Computed values

[LDA] ordered Ge₀.₃₁₂₅Si₀.₆₈₇₅ [Cm], V_{Si} (q = 0) defect (site 7 of 11), 32-atom cell: calculated HOMO-LUMO gap = 0.000 eV
[HSE06+D3(BJ)] BaP₂O₄H₄ [Ccce], F_{O} defect, 1 in 16: calculated HOMO-LUMO gap = 2.788 eV, total spin magnetic moment of the cell = 1 μB, largest single-site spin moment (m_max) = 0.145 μB